formula, case, method, remark, result
non-crystalline Si3N4 with surface concentrations [NH2] = 4.3 nm⁻² and [NH] = 4.3 nm⁻², "etch step (*N)2(*NH)Si(NH2) + HF(g) → (*N)(*NH)SiF(NH2) + *NH (HF breaking the Si-N back bond (to *N)), at the Si atom initially coordinated to four N atoms at 1.71, 1.71, 1.81 and 1.85 Å, breaking the 1.85 Å bond, 1.16 nm² supercell", r²SCAN+rVV10, "its edge-sharing tetrahedra may be unusually reactive; one patch of a glass that a learned potential made; one site of one small amorphous model; the surface is metastable, as it has a lower form", computed bandgap of the thin slab with surface states in the adsorbed-product configuration 3.86 eV
"hydroxylated α-Al2O3(0001), with 15.3 bridging OH per nm²", "reaction O-H* + O-W(NtBu)2(NMe2)* → (O)2W(NtBu)2* + HNMe2 (later ligand exchange; following O-H* + W(NtBu)2(NMe2)2 → O-W(NtBu)2(NMe2)* + HNMe2; the grafted W is bonded to one O and two OH of the surface), 1.37 nm² cell", HSE06-D3(BJ)//r²SCAN+rVV10, -, computed thin-slab band gap including surface states before the reaction 4.10 eV; pre-reaction HOMO level of the slab relative to E_vac -5.02 eV; vacuum-referenced LUMO level of the slab prior to the reaction -0.92 eV; computed E_LUMO − E_HOMO of the thin slab in the TS configuration (surface states counted) 4.66 eV
α-cristobalite SiO2(101) surface with 4.9 single silanol groups/nm², "reaction O-H* + TiCp(OMe)3 → O-Ti(C5H5)(OMe)2* + MeOH (first ligand exchange), cell area 1.63 nm²", r²SCAN+rVV10, -, computed thin-slab Eg including surface states after reaction and desorption of any gaseous byproduct 4.06 eV
"Ge(111), with one H on each top Ge atom", "etch step Br2(g) → Br (on a further Ge) + Br (on the site's own Ge), with the surface's Ge-Ge and Ge-Ge (the named bond) parted, and Ge-H formed (the first reaction of Br2 near the Ge-Ge back bond of (*Ge)3GeH), 1.25 nm² cell", HSE06-D3(BJ)//r²SCAN+rVV10, "its k-points omit Γ, so the gap may be too wide", "computed band gap of the thin slab before the reaction step, including surface states 1.82 eV; E_HOMO (slab, before reaction, vs. vacuum) -4.86 eV; E_LUMO − E_vac of the slab before reaction -3.04 eV; computed thin-slab energy gap at the reaction saddle point, taking surface states into account 1.00 eV; computed bandgap of the thin slab with surface states in the adsorbed-product configuration 1.35 eV"